LuB2C2 (P4/mbm, #127), lattice fixed to that of YB2C2
functional: optB88-vdW
electronic DOS in a window of about ±0.2 eV centered on the Fermi energy: 0.179 states/eV per atom

Ba2RuFeO6 (Fm-3m, #225), +1.5% [111] uniaxial strain, lateral dimensions fixed
functional: PBEsol
electronic DOS in a window of about ±0.2 eV centered on the Fermi energy: 0.691 states/eV per atom
spin polarization near the Fermi level: 59.82 %
maximum local spin moment: 3.754 μB
total energy per atom referenced to zero strain: -2.978 meV atom⁻¹
uniaxial stress σ (positive in tension): 3.360 GPa

La2Rh3Al (R-3m)
functional: PBEsol+SOC
electronic DOS in a window of about ±0.2 eV centered on the Fermi energy: 0.398 states/eV per atom

Zr4SnC2Se (P-6m2), -0.75% biaxial strain in the (0001) plane
functional: PBEsol
electronic DOS in a window of about ±0.2 eV centered on the Fermi energy: 0.334 states/eV per atom
total energy per atom referenced to zero strain: 1.533 meV atom⁻¹
direction-averaged in-plane stress σip (positive for tension): -2.030 GPa

LaHfAgN (Cmcm, #63)
functional: PBEsol
electronic DOS in a window of about ±0.2 eV centered on the Fermi energy: 0.489 states/eV per atom

Rh4CuAl5 (P4/mmm)
functional: BLYP
electronic DOS in a window of about ±0.2 eV centered on the Fermi energy: 0.243 states/eV per atom

Ga2B3NP4 (R3m)
functional: r2SCAN
electronic DOS in a window of about ±0.2 eV centered on the Fermi energy: 0.047 states/eV per atom

Hf2FeSi (Cmcm)
functional: PBEsol
electronic DOS in a window of about ±0.2 eV centered on the Fermi energy: 0.486 states/eV per atom
spin polarization near the Fermi level: 9.54 %
maximum local spin moment: 0.532 μB